First-principles data

formula, space group, system, theory, remark, result, measured
tetragonal Bi5Cu4U2, "I4/mmm, tetragonal", -, PET-OMat-S (machine-learned potential), not the ground state, frequency of the lowest Γ-point optical mode (negative values denote imaginary frequencies) -40.17 1/cm, -
orthorhombic SnCd4Se2Te3, "Imm2, orthorhombic", -, r2SCAN, -, E_form -0.5 eV atom⁻¹, -
monoclinic Sn5S2SeTe2, "C2/m, monoclinic", -, OFR2, doubtful: it includes the strain energy of another functional's geometry, E_form -0.3 eV atom⁻¹, -
RbCl, Fm-3m, on the lattice of KCl, PBEsol, -, εs 4, unstrained RbCl (Fm-3m): static permittivity = 5 (at 2 MHz)
NbCo4Pt, F-43m, "+3% biaxial strain in the (001) plane, other dimensions held", r2SCAN, -, density of states within about 0.2 eV of the Fermi energy 0.955 states/eV per atom; spin polarization near the Fermi level -66.52 %; maximum local spin moment 1.965 μB, -
hexagonal AlNaO2, "P6_3/mmc, hexagonal", using the AgAlO2 cell parameters, HSE06, -, theoretical Eg 3.2 eV, -
tetragonal Cd5S2SeTe2, "I4mm, tetragonal", -, PET-MAD-S 1.6 (machine-learned potential), -, Hill shear modulus 19.72 GPa; isotropic Young's modulus in the Voigt–Reuss–Hill (VRH) scheme 52.05 GPa; C11 100.4 GPa; C12 40.02 GPa; C13 32.49 GPa; C33 50.76 GPa, -
C10H10F6BrN2P, C2/m, -, PET-MAD-S 1.6+D3(BJ) (machine-learned potential), -, cell volume per atom 12 A^3/atom, -
monoclinic CaOF, "C2/m, monoclinic", (001)-plane biaxial strain: +3.6%, HSE06+BSE, -, ground-state direct-exciton binding energy 3.436 eV; lowest bright exciton energy 5.209 eV; refractive index n at 589 nm with electron-hole interaction 1.682, -
orthorhombic SnCo3Y3, "Cmcm, orthorhombic", -, PBEsol+DMFT, -, maximum long-time d-shell magnetic moment in the paramagnetic phase 0.322 μB; maximum instantaneous local moment of a d shell 1.472 μB; mass enhancement factor 1.412, -
C12H7NO3, P-1, -, HSE06+D3, -, theoretical Eg 3.0 eV, -
orthorhombic Sn3S, "Pmm2, orthorhombic", (001)-plane biaxial strain: +2%, vdW-DF-cx, -, theoretical Eg 0.0 eV, -